Task: estimate the PBE result for a Ga-for-Si substitution (GaSi) (site 1 of 3) in ZrSiC₂ (P3m1, no. 156) (with 11.1% gallium).
Answer: lattice constant a 3.345 Å, lattice constant c 16.82 Å, mean distance from the doped site to its 4 nearest neighbours 2.145 Å and change in volume per atom 1.164 %

Q: What does LDA give for SiC (Cm, no. 8) (remark: doubtful: it includes the strain energy of another functional's geometry)?
A: The energy of mixing from Si and C in the C2/m structure is -108.8 meV/atom.